Compound & Space group & System & Functional & Remark & Result \\
\hline
baddeleyite-type HfO$_2$ & - & gold interstitial, charge 0, spin 1/2, about C1 symmetry, nucleus: O with 3 Hf at 2.08 to 2.12 Å, 2.65 Å from the atom with the most spin & DFT-HSE06 & this charge is never the stable one & isotropic ¹⁷O hyperfine coupling a -17.5 MHz; axial ¹⁷O hyperfine coupling b (A∥ = a + 2b) -4.54 MHz; quadrupole coupling eQVzz/h of ¹⁷O 1.26 MHz; field-gradient asymmetry η 0.45; net spin on the atom (in its Voronoi cell) 0.035 electrons; net s spin on the atom (in its PAW sphere) 0.002 electrons \\
quartz (SiO$_2$) & P3$_2$21 & pair made of an oxygen interstitial and silicon-site germanium, charge +1, spin 1/2, about C1 symmetry, nucleus: O with 1 O at 1.31 Å and 1 Ge at 1.93 Å, part of the defect and with the most spin & DFT-HSE06 & - & isotropic ¹⁷O hyperfine coupling a -47.7 MHz; axial ¹⁷O hyperfine coupling b (A∥ = a + 2b) -90.4 MHz; net spin on the atom (in its Voronoi cell) 0.505 electrons; net s spin on the atom (in its PAW sphere) 0.009 electrons; net p spin on the atom (in its PAW sphere) 0.424 electrons \\
α-Al$_2$O$_3$ & - & aluminum-site copper, charge -1, spin 1/2, about C1 symmetry, nucleus: O with 3 Al at 1.81 to 1.91 Å and 1 Cu at 1.98 Å, 1.98 Å from the atom with the most spin, mean of 2 alike & PBEsol on HSE06 geometries & - & isotropic ¹⁷O hyperfine coupling a -11.4 MHz; axial ¹⁷O hyperfine coupling b (A∥ = a + 2b) -6.49 MHz; quadrupole coupling eQVzz/h of ¹⁷O 2.03 MHz; net spin on the atom (in its Voronoi cell) 0.033 electrons \\
InGaZnO$_4$ & P2/m & pair made of oxygen-site nitrogen and oxygen-site fluorine, Ga and Zn ordered in rows, charge +1, spin 1/2, on the O site with 2 Ga and 2 Zn at a mean 2.03 Å and the O site with 3 In and 1 Zn at a mean 2.12 Å, about Cs symmetry, nucleus: O with 2 Ga at 1.88 to 2.21 Å and 2 Zn at 1.96 to 1.98 Å, 2.79 Å from the atom with the most spin, mean of 2 alike & r²SCAN on HSE06 geometries & in a test radical the isotropic part was over 25% off the all-electron value & isotropic ¹⁷O hyperfine coupling a -14.6 MHz; axial ¹⁷O hyperfine coupling b (A∥ = a + 2b) -6.33 MHz \\
β-Si$_3$N$_4$ & P6$_3$/m & pair made of an oxygen interstitial and nitrogen-site carbon, charge 0, spin 1/2, on the N site with 3 Si at a mean 1.74 Å, about Cs symmetry, nucleus: O with 1 C at 1.37 Å, part of the defect and with the most spin & DFT-HSE06 & - & isotropic ¹⁷O hyperfine coupling a -43.0 MHz; axial ¹⁷O hyperfine coupling b (A∥ = a + 2b) -108 MHz; quadrupole coupling eQVzz/h of ¹⁷O 13.0 MHz; field-gradient asymmetry η 0.25; net spin on the atom (in its Voronoi cell) 0.673 electrons; net s spin on the atom (in its PAW sphere) 0.010 electrons \\